According to r²SCAN, polar orthorhombic (Pca21) ZrO2 with Ca on 3.12% of the cation sites and compensating vacancies on 1.56% of the O sites ((111) thin film under 0% biaxial strain, one quasirandom Zr31CaO63 supercell) (remark: not checked against measurements) has a one third of the trace of the static dielectric tensor at fixed strain of 25.9, an out-of-plane static relative permittivity of the film, strain-clamped of 26.4, an ε_∞ (mean) of 4.96, a static k value along the long a-axis at fixed strain of 21.8, an ε_22(0), electronic plus ionic, at fixed strain of 27.4 and a static dielectric constant parallel to the polarization axis c at constant strain of 28.5.
According to DFT-LDA, B1 MgO with 1 substitutional Be on the Mg sublattice per 16-formula-unit supercell ((111)-oriented film under 0% biaxial strain, space group R3m, pseudocubic axes with a ≤ b ≤ c, single domain, 0 K, constant strain) (remark: the same calculation in r2SCAN+rVV10 missed its lab check; r2SCAN+rVV10 misses the rise in permittivity seen in real (Be,Mg)O films) has an average total (electronic + ionic) dielectric constant of 9.96, a static out-of-plane permittivity of 9.78, an ε_a(0) of 9.96, a static ε_r along b of 9.96 and a c-axis static dielectric constant of 9.96.
At the r²SCAN level, polar o-HfO2 co-doped with cation-site La (6.25%) and anion-site F (3.12%) (cell and ions relaxed to zero stress, single Hf30La2O62F2 SQS cell) shows a one third of the trace of the static dielectric tensor at fixed strain of 22.5, a static k value along the long a-axis at fixed strain of 19.5, an ε_22(0), electronic plus ionic, at fixed strain of 24.4 and a static dielectric constant parallel to the polarization axis c at constant strain of 23.5.
At the DFT-LDA level, erbium-doped HfO2, monoclinic P21/c polymorph, 12.5% cation-site substitution, 3.12% of O sites vacant as compensation (cell and ions relaxed to zero stress, single Hf28Er4O62 SQS cell) shows a one third of the trace of the static dielectric tensor at fixed strain of 17.1, a smallest principal value of ε_r^S (static) of 14.8, an intermediate principal static dielectric constant at constant strain of 17.4 and a largest eigenvalue of the static dielectric tensor at fixed strain of 19.1.
According to r²SCAN, indium-doped ZrO2, monoclinic P21/c polymorph, 6.25% cation-site substitution, 1.56% of O sites vacant as compensation (polar-phase (111) in-plane lattice, ε_∥ = +2%, this phase in its lowest-energy epitaxial orientation, single quasirandom Zr30In2O63 supercell) (remark: not checked against measurements) has a one third of the trace of the static dielectric tensor at fixed strain of 21.2, an out-of-plane static dielectric constant (constant strain, long axis ~55° and twofold axis ~55° from the film normal, normal inside the obtuse angle) of 21.7, an ε_∞ (mean) of 4.94, a smallest principal value of ε_r^S (static) of 18.0, an intermediate principal static dielectric constant at constant strain of 22.3 and a largest eigenvalue of the static dielectric tensor at fixed strain of 23.4.
At the DFT-LDA level, anatase TiO2 with 4 Ta for Ti and 1 Ti vacancy in 16 formula units (lowest arrangement found, stress-free, space group C2, the ideal anatase cell's axes a ≤ b, single domain at 0 K and fixed strain) (remark: the same calculation in r2SCAN+rVV10 missed its lab check; functionals disagree over twofold along one direction; functionals disagree on whether it's polar; the cell is polar, so this may be a frozen ferroelectric's response) shows an average total (electronic + ionic) dielectric constant of 55.6, an ε_a(0) of 71.7, a static ε_r along b of 71.7 and a c-axis static dielectric constant of 23.6.
According to r2SCAN+rVV10, m-phase HfO2 (P21/c), Mo dopant at 12.5% of cation sites, compensating cation vacancies at 6.25% of cation sites (cell and ions relaxed to zero stress, single Hf26Mo4O64 SQS cell) has a one third of the trace of the static dielectric tensor at fixed strain of 19.2, a smallest principal value of ε_r^S (static) of 15.6, an intermediate principal static dielectric constant at constant strain of 20.7 and a largest eigenvalue of the static dielectric tensor at fixed strain of 21.3.
According to DFT-LDA, tetragonal (P42/nmc) ZrO2 with Al on 3.12% of the cation sites, Ga on 3.12% of the cation sites and compensating vacancies on 1.56% of the O sites (stress-free, one quasi-random Zr30AlGaO63 cell) (remark: the same calculation in r2SCAN+rVV10 missed its lab check) has a one third of the trace of the static dielectric tensor at fixed strain of 36.4, a smallest principal value of ε_r^S (static) of 21.4, an intermediate principal static dielectric constant at constant strain of 41.8 and a largest eigenvalue of the static dielectric tensor at fixed strain of 45.9.